First-principles data

Q: What does DFT-PBEsol give for the (311) surface of L12 PtNi3 (Pm-3m) (6.5 Å film)?
A: The mean distance to the nearest neighbour is 2.431 Å, the distance between the film's outermost nuclei is 5.164 Å and the shortest distance between two atoms is 2.376 Å.

Task: estimate the DFT-r2SCAN result for a (110)-oriented Ir2Si surface (Fm-3m) (film thickness 11.9 Å).
Answer: mean distance to the nearest neighbour 2.404 Å, distance between the film's outermost nuclei 9.865 Å and shortest distance between two atoms 2.397 Å

Q: What does DFT-HSE06 give for the (11-20) surface of CdHgO2 (R-3m) (3.5 Å film)?
A: The mean distance to the nearest neighbour is 2.022 Å, the distance between the film's outermost nuclei is 1.967 Å and the shortest distance between two atoms is 1.975 Å.

Q: What does DFT-r2SCAN give for the (10-11) surface of Au4In2Sb (R-3m) (9.3 Å film)?
A: The mean distance to the nearest neighbour is 2.784 Å, the distance between the film's outermost nuclei is 7.923 Å and the shortest distance between two atoms is 2.730 Å.

Q: What does DFT-r2SCAN give for the (001) surface of AuAg3 (Cmcm) (9.4 Å film)?
A: The mean distance to the nearest neighbour is 2.885 Å, the distance between the film's outermost nuclei is 7.140 Å and the shortest distance between two atoms is 2.879 Å.

Task: estimate the DFT-r2SCAN result for the (11-20) surface of In2Ga2PSb3 (P3m1) (6.5 Å film).
Answer: mean distance to the nearest neighbour 2.575 Å, distance between the film's outermost nuclei 5.164 Å and shortest distance between two atoms 2.295 Å

Q: What does DFT-HSE06 give for a (100)-oriented FrGaSSe surface (P-1) (film thickness 11.1 Å)?
A: The mean distance to the nearest neighbour is 2.639 Å, the distance between the film's outermost nuclei is 10.31 Å and the shortest distance between two atoms is 2.224 Å.

Task: estimate the DFT-r2SCAN result for a (001)-oriented Ru3Rh2CoAl6 surface (Immm) (film thickness 6.3 Å).
Answer: mean distance to the nearest neighbour 2.513 Å, distance between the film's outermost nuclei 4.106 Å and shortest distance between two atoms 2.487 Å

Task: estimate the DFT-r2SCAN result for a (100)-oriented MgGa2SiAs4 surface (I-42m) (film thickness 8.7 Å).
Answer: mean distance to the nearest neighbour 2.424 Å, distance between the film's outermost nuclei 8.514 Å and shortest distance between two atoms 2.356 Å

Task: estimate the DFT-HSE06 result for a (11-20)-oriented rubidium nickel tribromide surface (P6_3/mmc) (film thickness 10.9 Å) (remark: not the ground state).
Answer: mean distance to the nearest neighbour 2.729 Å, distance between the film's outermost nuclei 10.84 Å and shortest distance between two atoms 2.501 Å

Task: estimate the DFT-PBEsol result for a sheet of Sn2GeS3.
Answer: mean distance to the nearest neighbour 2.482 Å, height between the outermost atoms 2.949 Å, lattice constant a 5.679 Å, lattice constant b 8.877 Å, mean distance from Ge to its 3 nearest neighbours 2.469 Å and mean distance from Sn to its 3 nearest neighbours 2.680 Å

Q: What does DFT-PBEsol give for a (010)-oriented Bi3SbTe6 surface (P2_1/m) (film thickness 4.3 Å)?
A: The mean distance to the nearest neighbour is 2.853 Å, the distance between the film's outermost nuclei is 3.767 Å and the shortest distance between two atoms is 2.809 Å.

Q: What does DFT-HSE06 give for a (010)-oriented germanium disulfide surface (Fdd2) (film thickness 15.0 Å)?
A: The mean distance to the nearest neighbour is 2.227 Å, the distance between the film's outermost nuclei is 13.71 Å and the shortest distance between two atoms is 2.203 Å.

Q: What does DFT-r2SCAN give for a (110)-oriented Rh5Cu surface (C2/m) (film thickness 13.6 Å)?
A: The mean distance to the nearest neighbour is 2.595 Å, the distance between the film's outermost nuclei is 12.29 Å and the shortest distance between two atoms is 2.536 Å.

Task: estimate the HSE06+D3 result for a sheet of MgPSe3 (R-3) (1-layer-thick film).
Answer: mean distance to the nearest neighbour 2.296 Å, height between the outermost atoms 3.424 Å and lattice constant a 6.379 Å

Task: estimate the DFT-r2SCAN result for the (100) surface of PtPd3 (I4/mmm) (5.8 Å film).
Answer: mean distance to the nearest neighbour 2.712 Å, distance between the film's outermost nuclei 3.994 Å and shortest distance between two atoms 2.693 Å

Q: What does DFT-r2SCAN give for a (100)-oriented Nb2Ti3C5 surface (C2/m) (film thickness 13.3 Å)?
A: The mean distance to the nearest neighbour is 2.098 Å, the distance between the film's outermost nuclei is 12.19 Å and the shortest distance between two atoms is 1.999 Å.

Task: estimate the DFT-r2SCAN result for a (100)-oriented beta-tungsten monoboride surface (film thickness 4.7 Å).
Answer: mean distance to the nearest neighbour 2.042 Å, distance between the film's outermost nuclei 3.054 Å and shortest distance between two atoms 1.811 Å

Q: What does DFT-r2SCAN give for the (11-20) surface of Ga4NP2As (P3m1) (3.7 Å film)?
A: The mean distance to the nearest neighbour is 2.135 Å, the distance between the film's outermost nuclei is 2.775 Å and the shortest distance between two atoms is 1.855 Å.

Q: What does DFT-r2SCAN give for a (110)-oriented Sr4ZnIn3 surface (P4/mmm) (film thickness 5.6 Å)?
A: The mean distance to the nearest neighbour is 3.322 Å, the distance between the film's outermost nuclei is 3.306 Å and the shortest distance between two atoms is 3.172 Å.

Q: What does DFT-HSE06 give for the (110) surface of Li2O (P42/mnm) (9.1 Å film)?
A: The mean distance to the nearest neighbour is 1.848 Å, the distance between the film's outermost nuclei is 8.094 Å and the shortest distance between two atoms is 1.782 Å.

Task: estimate the DFT-r2SCAN result for a (100)-oriented Hf4Ru3Ir surface (I4/mmm) (film thickness 9.1 Å).
Answer: mean distance to the nearest neighbour 2.721 Å, distance between the film's outermost nuclei 6.936 Å and shortest distance between two atoms 2.635 Å

Task: estimate the DFT-r2SCAN result for a (11-20)-oriented Hf4SbAsP2 surface (P-6m2) (film thickness 7.4 Å).
Answer: mean distance to the nearest neighbour 2.561 Å, distance between the film's outermost nuclei 6.357 Å and shortest distance between two atoms 2.470 Å

Task: estimate the DFT-HSE06 result for the (010) surface of MgZn3S4 (Cm) (7.7 Å film).
Answer: mean distance to the nearest neighbour 2.299 Å, distance between the film's outermost nuclei 6.228 Å and shortest distance between two atoms 2.250 Å